According to RPBE//r2SCAN+rVV10, the reaction Al* + 3 F* + 3 HCl(g) → Al vacancy + AlCl3(g) + 3 HF(g) at a top Al atom (originally bonded to 5 F) on α-AlF3(01-12) at the pentacoordinated surface site (1.92 nm^2 surface supercell) (remark: r2SCAN+rVV10 missed its lab check on which materials etch) has an overall reaction energy, normalised to the number of atoms removed of 3.85 eV.
At the hybrid DFT (HSE06) level, the vacancy-fluorine pair (V_Si–F_O) in quartz (SiO2) [No. 154] (charge 0, spin 1/2, about C1 symmetry, nucleus: O with 1 O at 1.45 Å and 1 Si at 1.69 Å, 2.81 Å from the atom with the most spin) shows a p-orbital spin population in the atom's PAW sphere of 0.009 electrons.
According to harmonic transition-state theory on r2SCAN+rVV10//rev-vdW-DF2, C2H4* dissociation to 2 CH2* on Ru(10-11) (remark: the same calculation in rev-vdW-DF2 missed its lab check on barriers) has a log10 of the forward rate constant in s⁻¹ at 200 °C of 4.8, a log10 of the forward rate constant in s⁻¹ at 300 °C of 6.3, a log10 of the forward rate constant in s⁻¹ at 400 °C of 7.4, a log10 of the reverse rate coefficient in s⁻¹ per surface site at 300 °C, for unit coverages of the reacting species of 1.3 and a log₁₀ of the surface reaction probability per collision from the gas phase at 300 °C of 0.0.
At the CCSD(T)//ωB97X-D3(BJ) level, the removal of one iodine atom from an isolated MoCl4I molecule to leave MoCl4 (remark: not checked against measurements; some of this molecule's thresholds have a large triples correction) shows a bond dissociation energy at 0 K of 0.64 eV.